Compound, System, Functional, Remark, Result
amorphous phase of In-Ga-Zn-O with 1:3:6 cation stoichiometry, "O atom (bonded to 1 In, 1 Ga and 1 Zn; 3.15 Å from the defect) at interstitial H (charge -1; as H on metal; nearest metals Zn at 1.7 Å, Ga at 1.9 Å, Ga at 2.8 Å, In at 2.8 Å and Zn at 2.9 Å)", HSE06 on r2SCAN geometries, such values missed their lab check; a learned potential made the glass; usually not the lowest form at this charge, electric quadrupole coupling constant C_Q of the O-17 nucleus 5.49 MHz
amorphous phase of In-Ga-Zn-O with 2:3:1 cation stoichiometry, "O atom (bonded to 1 In and 2 Ga; 3.47 Å from the defect) at an O vacancy (charge +2; the missing O was bonded to 1 In and 2 Ga; nearest metals Ga at 1.9 Å, Ga at 2.3 Å, In at 2.5 Å, In at 3.0 Å and Ga at 3.2 Å)", DFT-r2SCAN, such values missed their lab check; a learned potential made the glass, electric quadrupole coupling constant C_Q of the O-17 nucleus 4.03 MHz; EFG asymmetry parameter η 0.72
amorphous In-Zn-O with In:Zn = 1:1, "O atom (bonded to 2 In and 2 Zn at 1.96 to 2.23 Å), sample 7, generated by quenching, no defect introduced", DFT-r2SCAN, such values missed their lab check; a learned potential made the glass, electric quadrupole coupling constant C_Q of the O-17 nucleus 4.79 MHz; EFG asymmetry parameter η 0.41
amorphous In-Ga-Zn oxide (In:Ga:Zn = 4:1:1), "O atom (bonded to 2 In, 1 Ga and 1 Zn; 3.47 Å from the defect) at an O vacancy (charge 0; the missing O was bonded to 2 In, 1 Ga and 1 Zn; nearest metals Zn at 1.7 Å, Ga at 1.7 Å, In at 2.4 Å, In at 2.4 Å and Ga at 3.3 Å)", HSE06 on r2SCAN geometries, such values missed their lab check; a learned potential made the glass, electric quadrupole coupling constant C_Q of the O-17 nucleus -2.81 MHz
amorphous Ga-Zn-O with Ga:Zn = 5:1, "O atom (bonded to 3 Ga; 3.40 Å from the defect) at an O vacancy (charge 0; the missing O was bonded to 3 Ga; nearest metals Ga at 1.5 Å, Ga at 1.7 Å, Ga at 2.4 Å, Ga at 3.1 Å and Ga at 3.4 Å)", LAK on r2SCAN geometries, such values missed their lab check; a learned potential made the glass, electric quadrupole coupling constant C_Q of the O-17 nucleus 5.35 MHz
amorphous In-Ga-Zn oxide (In:Ga:Zn = 1:4:1), "O atom (bonded to 1 In, 2 Ga and 1 Zn; 2.69 Å from the defect) at an O vacancy holding two H (charge 0; as two H on metals; the missing O was bonded to 3 Ga and 1 Zn; nearest metals Ga at 1.7 Å, Ga at 2.0 Å, Ga at 2.4 Å, Zn at 2.7 Å and Ga at 3.5 Å)", DFT-r2SCAN, "such values missed their lab check; a learned potential made the glass; the sign means little, as η is near 1", electric quadrupole coupling constant C_Q of the O-17 nucleus 2.48 MHz; EFG asymmetry parameter η 0.90
amorphous In-Zn-O with In:Zn = 1:5, "O atom (bonded to 2 In and 2 Zn; 2.45 Å from the defect) at an O vacancy (charge +2; the missing O was bonded to 1 In and 3 Zn; nearest metals Zn at 2.2 Å, In at 2.3 Å, Zn at 2.3 Å, Zn at 2.5 Å and Zn at 3.3 Å)", LAK on r2SCAN geometries, such values missed their lab check; a learned potential made the glass, electric quadrupole coupling constant C_Q of the O-17 nucleus 2.40 MHz
amorphous Ga-Zn oxide (Ga:Zn = 1:1), "O atom (bonded to 1 Ga and 2 Zn; to 2 Ga and 1 Zn without the defect; 2.79 Å from the defect) at interstitial H (charge -1; as H on metal; nearest metals Ga at 1.6 Å, Ga at 2.5 Å, Zn at 2.7 Å, Ga at 2.8 Å and Zn at 3.0 Å)", LAK on r2SCAN geometries, such values missed their lab check; a learned potential made the glass; usually not the lowest form at this charge; includes a lasting rearrangement of the glass, electric quadrupole coupling constant C_Q of the O-17 nucleus -4.88 MHz
amorphous Ga-Zn oxide (Ga:Zn = 2:1), "O atom (bonded to 1 Ga and 3 Zn; 3.05 Å from the defect) at interstitial H (charge +1; as a hydroxyl; nearest metals Ga at 2.3 Å, Zn at 2.6 Å, Zn at 2.6 Å, Ga at 3.0 Å and Zn at 3.3 Å)", LAK on r2SCAN geometries, such values missed their lab check; a learned potential made the glass, electric quadrupole coupling constant C_Q of the O-17 nucleus -1.17 MHz
a-InGaZnO4 cooled at a rate of 270 × 10¹² K/s, "O atom (bonded to 2 In, 1 Ga and 1 Zn; 3.29 Å from the defect) at an O vacancy with one H 2.3 Å away (charge -1; as H on metal; the missing O was bonded to 2 In and 2 Zn; the metals nearest to the vacant site are Zn at 1.6 Å, In at 1.8 Å, Zn at 1.9 Å, In at 2.3 Å and Ga at 3.4 Å)", HSE06 on r2SCAN geometries, "such values missed their lab check; a learned potential made the glass; it may ionize in a larger cell; metals trap two of the electrons, and in HSE06 such forms are almost never as stable as charge +1", electric quadrupole coupling constant C_Q of the O-17 nucleus -2.13 MHz
amorphous Ga-Zn-O with Ga:Zn = 1:2, "O atom (bonded to 1 Ga and 2 Zn; 3.45 Å from the defect) at interstitial H (charge -1; as H on metal; nearest metals Zn at 1.6 Å, Zn at 1.7 Å, Zn at 2.0 Å, Zn at 2.7 Å and Zn at 3.4 Å)", HSE06 on r2SCAN geometries, such values missed their lab check; a learned potential made the glass; usually not the lowest form at this charge, electric quadrupole coupling constant C_Q of the O-17 nucleus 4.73 MHz
amorphous In2O3 (a-In2O3), "O atom (bonded to 4 In; 3.88 Å from the defect) at an O vacancy with one H 2.1 Å away (charge -1; as H on metal; the missing O was bonded to 3 In; the metals nearest to the vacant site are In at 1.6 Å, In at 1.8 Å, In at 2.1 Å, In at 3.6 Å and In at 3.8 Å)", DFT-r2SCAN, "such values missed their lab check; a learned potential made the glass; it may ionize in a larger cell; metals trap two of the electrons, and in HSE06 such forms are almost never as stable as charge +1", electric quadrupole coupling constant C_Q of the O-17 nucleus -2.41 MHz; EFG asymmetry parameter η 0.39